DFT results

Pa2H2SeS (No. 164)
functional: r²SCAN
mean Bader basin volume (Pa): 19.6 Å³
mean Bader basin volume (H): 6.2 Å³
mean Bader basin volume (Se): 25.6 Å³
mean Bader basin volume (S): 21.5 Å³